DFT results

When an O atom (bonded to 1 Ga and 3 Zn at 1.89 to 2.10 Å) in amorphous InGaZnO4 (cooled at 270 K/ps) (defect-free, quenched sample 8) is calculated with r2SCAN with semicore states (remark: such values missed their lab check; a learned potential made the glass), the quadrupole coupling C_Q of ¹⁷O is -1.55 MHz.
We ran LDA on wurtzite AlN with 4.17% B on the cation sublattice ((0001) film at 0% biaxial strain, one quasi-random Al46B2N48 cell, single domain) (remark: not checked against measurements) and found that its piezoelectric constant e33 is 1.62 C/m², its piezoelectric constant e31 is -0.65 C/m², its piezoelectric constant e15 is -0.33 C/m² and its piezoelectric constant e31,f of a clamped film is -1.14 C/m².